crystal, symmetry, case, method, remark, result
Ru3Sn7 intermetallic, Im-3m, "Fe atom occupying a Sn lattice site (7-fold site), 1-in-28 replacement", HSE12s, -, calculated energy gap between occupied and unoccupied states 0.000 eV; maximum site-projected spin moment 3.833 μ_B
Bi2OS2, P4/nmm, "C substituting for S (4-fold site), 25% C", HSE06+D3(BJ), "doubtful: the moment doesn't fit the electron count, so bands are partly filled on this k-mesh", calculated energy gap between occupied and unoccupied states 0.000 eV; M_tot per cell 1.75 μ_B; maximum site-projected spin moment 0.703 μ_B
La5Rh2Bi, Fmmm, -, hybrid DFT (HSE06), -, calculated energy gap between occupied and unoccupied states 0.000 eV
Hg5ZnS6, P3m1, "Ag substituting for Hg (site 2 of 5), 1 in 20", DFT (PBEsol), "doubtful: the moment doesn't fit the electron count, so bands are partly filled on this k-mesh", calculated energy gap between occupied and unoccupied states 0.000 eV
Cd7ZnS8, Imm2, "Tl substituting for Cd (site 3 of 4), 1 in 14", DFT (LDA), -, calculated energy gap between occupied and unoccupied states 0.000 eV
cesium dihydrogen arsenate, Fdd2, "Cl atom occupying an O lattice site (site 1 of 2), 1-in-16 replacement", MN15-L, -, calculated energy gap between occupied and unoccupied states 1.250 eV
CdGa2Se2Te2, C2, "Bi atom occupying a Te lattice site, 1-in-10 replacement", DFT (r2SCAN), -, calculated energy gap between occupied and unoccupied states 0.483 eV
SbScTe, I4/mmm, "Cl atom occupying a Te lattice site, 1-in-10 replacement", hybrid DFT (HSE06), -, calculated energy gap between occupied and unoccupied states 0.000 eV